Simulation summary

1. GaN, Mn_Ga-Zn_Ga complex, charge -1, spin 2, about Cs symmetry, nucleus: Ga with 4 N at 1.92 to 1.95 Å, 3.2 Å from the atom with the most spin, mean of 2 alike: HSE06 quadrupole coupling eQVzz/h of ⁶⁹Ga -4.39 MHz, field-gradient asymmetry η 0.39, net spin on the atom (in its Voronoi cell) 0.011 electrons, net s spin on the atom (in its PAW sphere) 0.003 electrons, net p spin on the atom (in its PAW sphere) 0.004 electrons, net d spin on the atom (in its PAW sphere) 0.003 electrons